{"compound": "clean (110) surface of tungsten", "system": "reaction Hf(OtBu)4 → C16H35HfO4* + H* (by C-H scission; Hf(OtBu)4 = tetrakis(tert-butoxo)hafnium) at a full inhibitor layer of bis(dimethylamino)dimethylsilane (bound by SiMe2(NMe2)2 → SiC4H12N* + C2H6N*; 1.3 per nm²), 1.48 nm² supercell, gas pressure 10 Pa", "method": "transition-state theory on r2SCAN+rVV10", "remark": "not checked against measurements; the inhibitors move aside, over an unknown barrier; with estimated vibrations", "Arrhenius parameter E_a for the rate constant from the adsorbed state at 250 °C [eV]": 1.27, "log10 of the pre-exponential factor for the reaction from the adsorbed state in s⁻¹ at 250 °C": 9.7, "log10(k/s⁻¹) from the adsorbed state at 250 °C": -2.5, "log10(k_−1/s⁻¹) for the reverse step at 250 °C": 4.9, "log10 of the reaction probability per surface collision at 250 °C": -15.6}
{"compound": "hydroxylated rutile SnO2(110), with 4.7 terminal OH and 4.7 bridging OH per nm², after replacing 2.3 OH per nm² by Cl", "system": "reaction OH(surface) + 1/2 Cl2(g) → Cl(surface) + 1/2 O2(g) + 1/2 H2(g), surface area of 1.29 nm² per cell", "method": "RPBE//r2SCAN+rVV10", "remark": "not checked against measurements; sensitive to the slab's thickness", "mean energy of reaction for building up this coverage from zero [eV]": 1.19}